Calculated properties

CuGa₅O₈ in F-43m was studied in LDA, where its D(E) averaged from about 0.4 eV below to about 0.4 eV above E_F equals 0.477 states/eV per atom, its spin polarisation in the vicinity of the Fermi level equals -8.24 % and its highest spin moment of any atom equals 0.080 μB. Within r²SCAN+rVV10, Ni substituting for W in WRh3 in P63/mmc (1 in 6) is found to have a D(E) averaged from about 0.4 eV below to about 0.4 eV above E_F of 0.788 states/eV per atom, a spin polarisation in the vicinity of the Fermi level of -1.75 %, a net μ_spin per cell of 2.086 μB and a highest spin moment of any atom of 1.089 μB. Cu₄Rh₂TiAl₅ in I4/mmm was studied in PBEsol, where its D(E) averaged from about 0.4 eV below to about 0.4 eV above E_F equals 0.383 states/eV per atom. In₃Al₂N₄As in Cm was studied in BEEF-vdW, where its D(E) averaged from about 0.4 eV below to about 0.4 eV above E_F equals 0.066 states/eV per atom.